When the O4 Ti1 W1(110) surface (space group #26) (t_film = 7.2 Å) is calculated with DFT (r2SCAN), the mean distance to the nearest neighbour is 1.820 Å, the distance between the film's outermost nuclei is 5.836 Å and the shortest distance between two atoms is 1.771 Å. We ran LDA+U on InMnF3 (space group C2/m) (remark: not the ground state) and found that its electron effective mass is 0.78 m_e. When Au1 Cu1 Pd2 Sn4 (space group #164) is calculated with PET-MAD-S 1.6 (machine-learned potential), the shear modulus (Hill average) is 24.37 GPa, the Young's modulus (Hill average) is 67.05 GPa, the elastic constant C11 is 114.1 GPa, the elastic constant C12 is 93.23 GPa, the elastic constant C13 is 60.35 GPa and the elastic constant C33 is 153.0 GPa. We ran MS2 on Al3 Ge1 Mn1 Si1 Y3 (space group #174) and found that its density of states within about 0.4 eV of the Fermi level is 0.423 states/eV per atom, its spin polarisation near the Fermi level is -33.48 %, its largest spin moment on one atom is 2.390 μB and its energy of mixing from Y3MnAl3Ge2 and Y3MnAl3Si2 in the P-62m structure is 0.246 meV/atom.